Calculations on the reaction SiH2Cl2(g) → SiH2Cl* + Cl* (dissociative adsorption) at the two atoms of one dimer (bare Si and bare Si) on otherwise chlorine-covered silicon (001)-(2×1) surface (2.36 nm² slab cell) with transition-state theory on r2SCAN+rVV10 (remark: this method missed its lab check on barriers) yield a log10 r (r in s⁻¹ per free site), from the gas phase at 1 Torr and 400 °C of 4.3, a log10 r (r in s⁻¹ per free site), from the gas phase at 1 Torr and 600 °C of 3.7, a log10 r (r in s⁻¹ per free site), from the gas phase at 1 Torr and 800 °C of 3.3, a log10 r (r in s⁻¹ per free site), from the gas phase at 1 Torr and 1000 °C of 3.0, a log₁₀ of the first-order rate constant for reaction from the adsorbed state, in s⁻¹, at 400 °C of 11.3 and a log₁₀ of the first-order rate constant for reaction from the adsorbed state, in s⁻¹, at 600 °C of 11.6.
Calculations on the etch step (*O)2SiF2 + CH3F(g) → (*O)SiF3 + *OCH3 (CH3F breaking the Si-O back bond) on a-SiO2 with 4.1 F atoms/nm² (reacting Si: initial d(Si-F) = 1.56, 1.58 Å, d(Si-O) = 1.60, 1.61 Å, 1.61 Å bond broken, 1.45 nm² supercell) with transition-state theory on HSE06-D3(BJ)//r2SCAN+rVV10 with a ωB97M-V cluster correction (remark: r2SCAN+rVV10 missed its lab check on barriers; one patch of a glass that a learned potential made; one site of one small amorphous model; the surface is metastable, as it has a lower form) yield a log₁₀ of the barrier-crossing rate (s⁻¹ per free site) from the gas phase at 25 °C and 1 Torr of -36.0, a log₁₀ of the barrier-crossing rate (s⁻¹ per free site) from the gas phase at 250 °C and 1 Torr of -19.7, a log₁₀ of the barrier-crossing rate (s⁻¹ per free site) from the gas phase at 600 °C and 1 Torr of -10.8, a base-10 logarithm of the first-order rate constant in s⁻¹ for reaction of the adsorbed reactant at 25 °C of -30.9, a base-10 logarithm of the first-order rate constant in s⁻¹ for reaction of the adsorbed reactant at 250 °C of -13.0 and a base-10 logarithm of the first-order rate constant in s⁻¹ for reaction of the adsorbed reactant at 600 °C of -3.4.